Computed values

MgHgZn2Te4 in R3m by DFT-PBEsol => CBM effective mass 0.06 m_0
Pt3PdGe4 in Pm, no. 6 by r2SCAN+rVV10 => mean atomic volume 16 Å3/atom
zirconium disulfide in R-3m, no. 166 by r2SCAN+D3(BJ) => density 3.702 g/cm³, mean nearest-neighbour distance 2.563 Å, unit cell dimension a 3.674 Å, c-axis lattice parameter 17.88 Å, ⟨d⟩ from the S site to its 3 NNs 2.563 Å; vs measured: ZrS2 (P-3m1): density 3.81 g/cm³
Mg2NbO3 in C2/m, no. 12 by TASK (remark: doubtful: a missing or small moment may come from starting with too little spin, or none) => calculated bandgap 0.0 eV